First-principles data

| formula | symmetry | case | theory | remark | result |
|---|---|---|---|---|---|
| Zn6InGa8 | R-3 | - | PET-MAD-S 1.6 (machine-learned potential) | - | volume 17.6 Å³ per atom |
| α-cristobalite GeO2 | P41212 | (101) surface, 4.1 Å film | DFT (PBEsol) | - | valence band maximum below the vacuum level 8.35 eV |
| monoclinic PdP2S6 | C2 | two-dimensional structure, 2-layer | v2-sregTM | - | theoretical E_g^dir 1.076 eV |
| orthorhombic ZrPtSi2 | Cmcm | - | r2SCAN+SOC | doubtful: it includes the strain energy of another functional's geometry | E_f -0.88 eV atom⁻¹ |
| monoclinic Sn5S8Se2 | C2/m | two-dimensional structure, 1 layer thick | r2SCAN+D3(BJ)-ATM | - | EA 5.17 eV |
| monoclinic Zr2S3 | C2/m | - | HSE06 hybrid DFT | - | theoretical band-gap energy 0.00 eV |
| (11-20)-oriented hexagonal ZnMoN2 surface | P63mc | slab thickness = 5.8 Å | r2SCAN meta-GGA | doubtful: the gap is so narrow that the bands may be crossed or inverted | theoretical E_g^dir 0.071 eV |
| tetragonal Ta2Ru3Al | P4/mmm | - | TM | doubtful: it includes the strain energy of another functional's geometry | E_f -0.54 eV atom⁻¹ |
| tetragonal Ag2CuPSe4 | I-4 | - | HSE06 hybrid DFT | - | theoretical largest energy gap near the Fermi level 1.287 eV; theoretical HOMO-LUMO energy gap ΔE_HL 1.287 eV |
| In3Sn4 | I4/mmm | Ga substituting for In (next to 8 In and 4 Sn), 1 in 15 | HSE06 hybrid DFT | - | substitutional energy 0.17 eV |
| Ba4MgAgSn4 | Cm | - | DFT (PBEsol) | - | mass per unit volume 5.793 g/cm3; mean distance to the closest neighbouring atom 3.168 Å; cell length a 12.09 Å; unit cell dimension b 5.125 Å; c 12.28 Å; lattice angle β of the conventional cell 119.4 degrees |
| (0 1 0)-oriented monoclinic PbSO3 surface | P21/m | slab thickness = 8.0 Å | revTPSS | doubtful: it includes the strain energy of another functional's geometry | surface formation energy 0.39 J/m^2 |
| RhCo2Ni2Al5 | P4/mmm | (110) surface, 8.1 Å film | mBEEF | - | E_vac − E_F 4.98 eV |
| (1 0 0)-oriented orthorhombic CrRu2 surface | Pnma | slab thickness = 10.3 Å | r2SCAN meta-GGA | - | electronic DOS in a window of about ±0.2 eV centered on the Fermi energy 0.986 states/eV per atom |
| Y8C4Bi | C2/m | (110) surface, 6.9 Å film | r2SCAN meta-GGA | - | EA 2.88 eV |
| YMo2W2Cu3O12 | C2/m | - | r2SCAN meta-GGA | - | E_f -1.87 eV atom⁻¹ |
| (10-10)-oriented hexagonal Mg3PdAl3Ge2 surface | P-62m | slab thickness = 11.7 Å | WC | doubtful: it includes the strain energy of another functional's geometry | surface formation energy 0.96 J/m^2 |
| hexagonal AgIn | P6/mmm | Ag-site Au (AuAg), 1-in-18 replacement | DFT (PBEsol) | - | electronic DOS in a window of about ±0.4 eV centered on the Fermi energy 0.355 states/eV per atom |
| tetragonal Sr2GeO4 | I4/mmm | - | AM05 | - | theoretical band-gap energy 2.51 eV |
| BaAu2InSn | P4/nmm | (110) surface, 9.8 Å film | WC | - | theoretical band-gap energy 0.00 eV |
| MgCu2O3 | Pmmn | Ir substituting for Mg, 1 in 8 | r2SCAN+D3(BJ)-ATM | doubtful | electronic DOS in a window of about ±0.4 eV centered on the Fermi energy 0.242 states/eV per atom; net magnetic moment of the simulation cell (spin only) 3.266 μB |
| monoclinic Hf3Ti2S4Se6 | Cm | two-dimensional structure, 2-layer | rVV10 | doubtful: the gap is so narrow that the bands may be crossed or inverted | theoretical E_g^dir 0.131 eV |
| Y3ScIn4N8 | Cm | Pb substituting for In (site 3 of 4), 1 in 8 | HSE06 hybrid DFT | - | substitutional energy 2.33 eV |
| Mn2CoPtNi2Al2 | P-4m2 | - | optPBE-vdW | - | electronic DOS in a window of about ±0.4 eV centered on the Fermi energy 0.523 states/eV per atom; DOS spin polarization near E_F 6.40 %; largest single-site spin moment (m_max) 3.170 μB |